elementary step CH$_{3}$CH$_{2}$OH* → CH$_{2}$CH$_{2}$OH* + H* on CH$_{2}$CHCH$_{2}$-covered Rh(111) with 3.0 preadsorbed CH$_{2}$CHCH$_{2}$ per nm², 1.01 nm² cell by harmonic transition-state theory on RPBE//rev-vdW-DF2 => log10 of the backward rate constant in s⁻¹ (300 °C, per site at unit coverages) 6.4
elementary step N$_{2}$O* → N$_{2}$* + O* on CO-covered Mo(110) with 10.7 preadsorbed CO per nm², 1.12 nm² cell by harmonic transition-state theory on RPBE//rev-vdW-DF2 (remark: the layer rearranges into a higher form than its reference, and a lower one may exist) => log10 of the backward rate constant in s⁻¹ (300 °C, per site at unit coverages) -9.4
the reaction CH2CH(CH2)NC(CH2)NC(CH2)CH2* → CH2C(CH2)NC(CH2)N* + CH2CHCH2* on Ni/Si-terminated NiSi(010) (axes b < a < c) by harmonic transition-state theory on rev-vdW-DF2 (remark: this method missed its lab check on barriers; the surface itself rearranges) => log10 of the backward rate constant in s⁻¹ (300 °C, per site at unit coverages) 6.5
HCOOH* → CHOH* + O* on Ru(10$\bar{1}$5) precovered with 2.2 tmm nm⁻², 1.35 nm² cell, tmm: trimethylenemethane by harmonic transition-state theory on r2SCAN+rVV10//rev-vdW-DF2 (remark: the same calculation in rev-vdW-DF2 missed its lab check on clean surfaces' barriers; the layer rearranges into a lower form than its reference; the layer has a lower arrangement that the search missed; counts from the reactant's rearranged layer; the search may have missed a lower arrangement of the layer) => log10 of the backward rate constant in s⁻¹ (300 °C, per site at unit coverages) -1.4
decomposition Mo(CO)₆* → Mo(CO)₅* + CO* on MoSi₂(110) (tetragonal, Mo/Si-terminated) by harmonic transition-state theory on optB88-vdW//rev-vdW-DF2 (remark: the same calculation in rev-vdW-DF2 missed its lab check on barriers; a pose with a barely broken bond is lower; DFT didn't follow the whole path; the saddle is mainly another motion than the bond's breaking) => log10 of the backward rate constant in s⁻¹ (300 °C, per site at unit coverages) -10.4
H atom transfer from adsorbed CH$_{3}$CH(CH$_{3}$)CH$_{3}$ to the Al-terminated NiAl(100) surface, leaving CH$_{3}$CH(CH$_{2}$)CH$_{3}$* by harmonic transition-state theory on RPBE//rev-vdW-DF2 => log10 of the backward rate constant in s⁻¹ (300 °C, per site at unit coverages) 0.0, log10 of the reaction probability per collision from the gas (300 °C) -14.0
SiH$_{4}$* → SiH$_{3}$* + H* on Si-terminated Mo$_{3}$Si(110) with 17.7 Si/nm² preadsorbed, 1.35 nm² cell by harmonic transition-state theory on rev-vdW-DF2 (remark: this method missed its lab check on clean surfaces' barriers; the surface itself rearranges; the layer rearranges into a lower form than its reference; the saddle has no imaginary mode on a rigid slab; the search may have missed a lower arrangement of the layer) => log10 of the backward rate constant in s⁻¹ (300 °C, per site at unit coverages) 1.3
reaction IrO(EtCp)* → IrO* + (EtCp)* on Ir(100) by harmonic transition-state theory on r2SCAN+rVV10//rev-vdW-DF2 (remark: the same calculation in rev-vdW-DF2 missed its lab check on barriers) => log10 of the backward rate constant in s⁻¹ (300 °C, per site at unit coverages) -3.3
reaction CO* → C* + O* on Al/Cu-terminated θ-CuAl2(101) by harmonic transition-state theory on r2SCAN+rVV10//rev-vdW-DF2 (remark: the same calculation in rev-vdW-DF2 missed its lab check on barriers; the surface itself rearranges) => log10 of the backward rate constant in s⁻¹ (300 °C, per site at unit coverages) -6.4
dissociation of adsorbed SiH$_{3}$Cl into SiH$_{3}$* and Cl* on the Ru/Si-terminated (110) surface of CsCl-type RuSi at a F precoverage of 12.3 nm⁻², 0.97 nm² cell by harmonic transition-state theory on RPBE//rev-vdW-DF2 (remark: the surface itself rearranges; the layer rearranges into a lower form than its reference; the layer has a lower arrangement that the search missed; the barrier may be far too high, as the path may not begin at the reactant's lowest pose; counts from the reactant's rearranged layer; the top may be too high, as its layer is in a higher form than the reactant's; may include a further rebuilding of the surface; only an estimate, as no saddle converged) => log10 of the backward rate constant in s⁻¹ (300 °C, per site at unit coverages) 1.9
the reaction CNH* → NH* + C* on Al/Co-terminated CoAl(110) by harmonic transition-state theory on rev-vdW-DF2 (remark: this method missed its lab check on barriers) => log10 of the backward rate constant in s⁻¹ (300 °C, per site at unit coverages) -0.1